Computed values

- zirconium nitride Zr6N in P-31m, No. 162, uniaxially strained by -0.5% along [11-20]: SevenNet-0 (machine-learned potential) average volume per atom 21.2 Å^3/atom
- K2AgAuO2 in C2/m: DSH theoretical bandgap energy 4.06 eV
- SrHfO3 in Cmcm, -1% uniaxial strain along [100]: HSE06+BSE refractive index n at 589 nm with electron-hole interaction 1.806
- gray As in R-3m, at 2 GPa: TM density of states within about 0.2 eV of the Fermi energy 0.067 states/eV per atom
- aluminum selenide Al2Se5 in C2/m, No. 12, at 4.5 GPa: PET-MAD-S 1.6+D3(BJ) (machine-learned potential) average volume per atom 21.9 Å^3/atom
- intermetallic Co2NiCu2Al5 in Cm, No. 8, at the lattice parameters of Ru2NiCu2Al5: HSE06 hybrid DFT density of states within about 0.2 eV of the Fermi energy 0.319 states/eV per atom
- CuAgSb2O4 in P1, No. 1: MACE-MPA-0 (machine-learned potential) Hill shear modulus 14.74 GPa, VRH Young's modulus 40.12 GPa, Hill-averaged Poisson ratio 0.360, isotropic aggregate VP 3.442 km/s, transverse wave speed cT in a polycrystalline solid 1.608 km/s, θD^el 207.9 K
- tungsten molybdenum nitride W5MoN6 in P3m1, No. 156, (0001) plane strained biaxially by +2%, remaining dimensions unchanged: HSE06 hybrid DFT theoretical bandgap energy 0.00 eV